Computed values

Task: estimate the PW6B95-D3(BJ)//ωB97X-D3(BJ) result for the gas-phase ligand exchange Ir(acac)(CO)2 + Al(C2H5)3 → Ir(C2H5)(CO)2 + Al(C2H5)2(acac) (acac: acetylacetonate) (remark: not checked against measurements).
Answer: enthalpy barrier at 298 K with respect to the free reactants on the singlet potential energy surface -15.1 kJ mol⁻¹

Q: What does harmonic transition-state theory on r²SCAN+rVV10//rev-vdW-DF2 give for the surface reaction Al(CH$_{3}$)$_{2}$(ads) + MoBr$_{4}$(ads) → Al(CH$_{3}$)$_{2}$Br(ads) + MoBr$_{3}$(ads) on Mo(110) (remark: the same calculation in rev-vdW-DF2 missed its lab check on barriers; only an estimate, as no saddle converged; a reactant or product has no intact minimum)?
A: The log10 of the forward reaction rate per site in s⁻¹ at unit coverages and 200 °C is 3.4, the log10 of the forward reaction rate per site in s⁻¹ at unit coverages and 300 °C is 4.8 and the log10 of the forward reaction rate per site in s⁻¹ at unit coverages and 400 °C is 5.9.

Task: estimate the HSE06 ΔSCF on r²SCAN geometries result for Cd on Zn's site in wurtzite ZnO in P63mc (charge 0, atom: O with 3 Zn at 1.95 to 1.96 Å and 1 Cd at 2.16 Å, 2.2 Å from the defect) (remark: such values missed their lab check).
Answer: O 1s core-level shift (CLS) referenced to the ideal bulk crystal -0.17 eV

Q: What does r²SCAN ΔSCF on r²SCAN+rVV10 geometries give for a Br atom (bonded to Al; accepting an H bond from O; one of 3 alike) of intact adsorbed AlBr3 on hydroxylated α-Al$_{2}$O$_{3}$(0001) (15.3 bridging OH/nm²) (coverage 0.73 × 10¹⁴ cm⁻²) (remark: its lab check passed, but had no case like this)?
A: The Br 3d5/2 binding energy (referenced to the vacuum level of the adsorbate-free surface, calibrated to one measured line) is 72.24 eV.

Q: What does r²SCAN+rVV10 give for a freestanding Ga$_{2}$O$_{3}$ membrane with (100) faces and 2 cation layers, taken from the β polymorph (C2/m) (Miller indices referred to a 12.2 × 3.0 × 5.8 Å cell, clean surface) (remark: not checked against measurements)?
A: The eff. coordination no., cation layer 1 from the surface, avg. of both faces is 4.5.

Q: What does HSE06 (partly with r²SCAN force constants) + T-matrix and Boltzmann transport give for Al on In's site in ZnInGaO4 in R3m (ordered model, neutral, 1e20 defects/cm³, averaged over directions) (remark: the same calculation in r2SCAN missed its lab check; the real, disordered material conducts heat much less well)?
A: The phononic thermal conductivity k$_{ph}$ at 200 K is 39.6 W/(m K), the phononic thermal conductivity k$_{ph}$ at 400 K is 16.8 W/(m K) and the phononic thermal conductivity k$_{ph}$ at 600 K is 10.6 W/(m K).

Task: estimate the ωB97M-V/SMD//B3LYP-D4 with no outer waters result for the [Sb(C$_{6}$H$_{6}$O$_{7}$)(OH)] species in an aqueous medium (distorted seesaw, singlet, ligand bound by 1 alcohol O and 2 carboxyl O, protonated at carboxyl O ×2; ligand, in any protonation state: citrate).
Answer: energy of the highest occupied molecular orbital -10.209 eV, energy of the lowest unoccupied molecular orbital (which may be diffuse) 0.390 eV, ΔG$_{solv}$ (implicit solvent) -127.5 kJ mol⁻¹ and molecular electric dipole moment 8.15 D

Task: estimate the RPBE//rev-vdW-DF2 result for the reaction Ru(cymene)(chd)* → Ru(chd)* + cymene* on Ru(10-15) (chd: 1,3-cyclohexadiene, cymene: p-cymene) (remark: the barrier may be far too high, as the path may not begin at the reactant's lowest pose).
Answer: activation energy from the adsorbed reactant 1.33 eV and transition-state energy relative to the gas-phase reactant -0.72 eV

Q: What does CCSD(T)//ωB97X-D3(BJ) give for the gas-phase dissociative ionization e⁻ + GaMe(CF3) → GaMe + CF3⁺ + 2 e⁻ (remark: not checked against measurements)?
A: The thermochemical threshold E$_{th}$(0 K) is 10.44 eV.

Task: estimate the LDA result for wurtzite Ga$_{0.75}$Sc$_{0.25}$N doped with 8.33% Gd on the cation sites (zero pressure, one Ga$_{32}$Sc$_{12}$Gd$_{4}$N$_{48}$ SQS) (remark: not checked against measurements).
Answer: v$_{L}$ along c at constant D 6.65 km s⁻¹

Task: estimate the r²SCAN on HSE06 geometries result for a vacancy of Si in 4H-SiC in P63mc (4H polytype, charge -3, spin 1/2, on the quasi-cubic site of Si, about Cs symmetry, nucleus: Si with 4 C at 1.83 to 1.91 Å, 1.83 Å from the atom with the most spin, mean of 2 alike) (remark: the isotropic part lacks core polarization).
Answer: ²⁹Si Fermi contact term 30.9 MHz and anisotropic ²⁹Si hyperfine constant b (A∥ = a + 2b) 0.62 MHz

Q: What does ωB97M-V/SMD//B3LYP-D4 give for aqueous Si–O hydrolysis (cluster: Si(OSiH$_{3}$)$_{3}$-OH, model for: SiO$_{2}$, reagent: H2O, assisting species: H$_{3}$PO$_{4}$) (3 additional explicit H₂O, etchant at 1 mol L⁻¹, associative reaction path) (remark: this method missed its lab check)?
A: The G(reactant complex) − G(separated reactants) at 25 °C is 15.9 kJ mol⁻¹, the ΔG(separated reactants → TS1) for Si-O formation with 2 H transfers at 25 °C is 79.3 kJ mol⁻¹, the ΔG(INT) vs. separated reactants (adduct, 25 °C) is 67.1 kJ mol⁻¹, the relative free energy of TS2 at 25 °C (Si-O cleavage, separated reactants taken as zero) is 68.6 kJ mol⁻¹ and the Gibbs energy ΔG of the post-reactive complex relative to the reactants at infinite separation (25 °C) is 22.5 kJ mol⁻¹.

Task: estimate the r2SCAN result for the Σ11 (113)[1-10] symmetric tilt grain boundary in rock-salt TaC.
Answer: shortest C–C interatomic distance 1.46 Å, shortest C–Ta interatomic distance 2.12 Å and shortest Ta–Ta interatomic distance 3.04 Å

Q: What does LDA give for polar orthorhombic (Pca21) Hf0.5Zr0.5O2 with Al on 12.5% of the cation sites and Ta on 12.5% of the cation sites (stress-free, one quasi-random Hf12Zr12Al4Ta4O64 cell, single domain, axis 1 the long one and 3 along the polarization as counted from fluorite) (remark: not checked against measurements)?
A: The elastic modulus C44 is 68 GPa, the elastic modulus C55 is 71 GPa and the elastic modulus C66 is 110 GPa.

Task: estimate the LAK result for orthorhombic ScFeB$_{4}$ in Pbam, orthorhombic (geometry optimized at the r²SCAN level, axis convention c < a < b).
Answer: mean Fermi velocity v$_{F}$ 3.55 ×10⁵ m/s

Q: What does rev-vdW-DF2 give for the (101) surface of Rh2Si in Pnma (outer planes as cut: Rh/Si/Si/Rh at depths of 0.0/0.2/1.3/1.5 Å, axes: 5.5 × 3.9 × 7.4 Å) (remark: not checked against measurements)?
A: The γ$_{surf}$ (at mid-range chemical potentials) is 2.51 J m-2, the γ$_{surf}$ (Si-poor limit) is 2.62 J m-2 and the γ$_{surf}$ (Si-rich limit) is 2.41 J m-2.

Q: What does RPBE + dilute-defect thermodynamics give for Ti5Si3 in P63/mcm (0.2 at.% excess Si) (remark: the same calculation in r2SCAN missed its lab check on diffusion in compounds)?
A: The effective activation energy of Si vacancy diffusion along the c axis at 300 °C (formation + migration) is 5.54 eV, the effective activation energy of Ti vacancy diffusion along the c axis at 300 °C (formation + migration) is 3.13 eV, the Q$_{eff}$ ∥ c (300 °C, Ti antisite-vacancy pair, formation + migration) is 9.12 eV, the effective activation energy for divacancy-mediated diffusion along the c axis at 300 °C (formation + migration) is 5.64 eV, the apparent activation energy for diffusion parallel to c by the Si interstitial mechanism at 300 °C, formation and migration energies combined is 2.37 eV and the apparent activation energy for diffusion parallel to c by the Ti interstitial mechanism at 300 °C, formation and migration energies combined is 4.14 eV.

Q: What does transition-state theory on rev-vdW-DF2//r²SCAN+rVV10 give for the reaction SiHCl* → Si* + HCl(g) (elimination from an adsorbed fragment; the group's Cl leaves with one of its own H atoms) bridging the two atoms of one dimer (Ge and Ge) on otherwise clean Si(001)-2×1, with its top layer of Ge (2.36 nm² cell) (remark: not checked against measurements; the products lie above the transition state)?
A: The log₁₀ of the first-order rate constant for barrier crossing at 400 °C, in s⁻¹ is -1.7, the log₁₀ of the first-order rate constant for barrier crossing at 600 °C, in s⁻¹ is 1.8, the log₁₀ of the first-order rate constant for barrier crossing at 800 °C, in s⁻¹ is 4.0 and the log₁₀ of the first-order rate constant for barrier crossing at 1000 °C, in s⁻¹ is 5.5.

Q: What does DD-RSH-CAM give for Ta-site Re in B-Ta$_{2}$O$_{5}$?
A: The closest rhenium–oxygen distance, charge state -1 is 1.91 Å, the displacement of Re from the lattice site in charge state -1 is 0.13 Å, the closest rhenium–oxygen distance, charge state -2 is 1.95 Å, the displacement of Re from the lattice site in charge state -2 is 0.27 Å, the closest rhenium–oxygen distance, charge state -3 is 1.97 Å and the displacement of Re from the lattice site in charge state -3 is 0.34 Å.

Q: What does r²SCAN+rVV10 give for polar orthorhombic HfO$_{2}$ (space group 29) with cation-site Ca at 3.12% and compensating O vacancies on 1.56% of the O sublattice ((111) thin film under +2% biaxial strain, one quasirandom Hf$_{31}$CaO$_{63}$ supercell)?
A: The average effective coordination number of Ca is 6.0, the average bond length l$_{av}$ of Ca is 2.313 Å, the average effective coordination number of Hf is 6.6, the average bond length l$_{av}$ of Hf is 2.137 Å, the average effective coordination number of O is 3.4 and the average bond length l$_{av}$ of O is 2.140 Å.

Task: estimate the r²SCAN on r²SCAN+rVV10 geometries result for a C atom (in C14H17Ru; bonded to 3 H and C; one of 2 alike) of reacted Ru(EtCp)2 (split into C14H17Ru (on Al and Ru) and H (on Ru)) on bare RuAl(110) (coverage 1.00 per nm²) (remark: other products may be lower).
Answer: ground-state partial charge on C from Bader analysis -0.03 e and initial-state ΔBE(C 1s) range across like atoms (max − min) 0.31 eV

Task: estimate the PBE0-D3(BJ)//ωB97X-D3(BJ) result for gaseous RuH2F⁺ (quintet, rearranged, cation of: fluorodihydridoruthenium).
Answer: electronic energy of the triplet state with respect to the quintet state 0.26 eV

Task: estimate the r²SCAN with a full core hole result for an O atom (of a hydroxyl; neighbours Zn at 2.06 Å (which has 4 O), Zn at 2.11 Å (4 O), In at 2.25 Å (6 O); H at 1.001 Å; 1.0 Å from the defect) at interstitial H (charge +1; as a hydroxyl; nearest metals Zn at 2.4 Å, Zn at 2.5 Å, In at 2.5 Å, Zn at 2.5 Å and Ga at 2.6 Å) in a-In–Ga–Zn–O with cation ratio In:Ga:Zn = 5:1:6 (remark: such values missed their lab check; a learned potential made the glass).
Answer: O K-edge onset energy relative to that of the same atom in the defect-free cell 2.01 eV and ΔE$_{centroid}$ (O K-edge XAS, relative to the same atom without the defect) 0.85 eV

Q: What does RPBE ΔSCF on r²SCAN+rVV10 geometries give for a Hf atom (bonded to 4 N, and to 2 Si of the surface) of intact adsorbed Hf(NMe2)4 on TiSi$_{2}$(001) (Strukturbericht C54, clean surface) (coverage 0.64 × 10¹⁴ cm⁻²) (remark: not checked against measurements; the thin slab distorts; the surface is metastable, as it has a lower form; less sure for a transition metal in a compound)?
A: The core-level Hf 4f7/2 binding-energy shift (relative to Hf bonded to 4 N in gaseous Hf(NMe2)4, after adding the adsorbate-free surface's work function) is -1.05 eV.